With MACE-MPA-0 (machine-learned potential), we obtain for a neutral $\mathrm{V_{Ge}}$ center in Ti$_{4}$AlGeC$_{2}$ in P$\bar{6}$m2 (32-atom cell, chemical potentials of the pure elements) an energy of formation of 2.26 eV.

Calculations on a neutral $\mathrm{v_{Au}}$ center (next to 8 Au and 4 V) in VAu$_{6}$Ag in P4/mmm (32-atom cell, chemical potentials of the pure elements) with DFT (PBEsol) yield an energy of formation of 1.11 eV.